Computed values

crystal  symmetry  system  theory  remark  result
Cd2HgTe3  Pm  -  DFT-r2SCAN  -  volume 35.4 Å³/atom
HgZnSeTe  R3m  (11-20) surface, 8.6 Å film  DFT-PBEsol  -  theoretical band gap 0.93 eV
BeZnO2  I-42d  Au substituting for Zn, 1 in 10  PBE0@PBE  doubtful  theoretical widest gap near the Fermi level 2.258 eV
Gd3InN  Pm-3m  -  DFT-PBE  -  theoretical band gap 0.00 eV